Simulation summary

a free-standing (111) film of 10 cation layers cut from polar orthorhombic (Pca21) Hf0.5Zr0.5O2 (polar axis c, Hf and Zr in alternate planes, bare) was studied in r2SCAN+rVV10 (remark: not checked against measurements), where its mean bond length in cation plane 7 from the P+ surface equals 2.131 angstrom, its mean bond length in cation plane 8 from the P+ surface equals 2.130 angstrom, its mean bond length in cation plane 9 from the P+ surface equals 2.132 angstrom and its mean bond length in cation plane 10 from the P+ surface equals 2.115 angstrom.
Within r2SCAN+rVV10, a free-standing (0001) film of 7 cation layers cut from wurtzite (P63mc) GaN (2×2 cell, with 3 × (OH⁻ added on the positive face and H⁺ added on the negative face) per 35 Å² cell) (remark: not checked against measurements) is found to have a mean bond length in cation plane 7 from the P+ surface of 1.937 angstrom.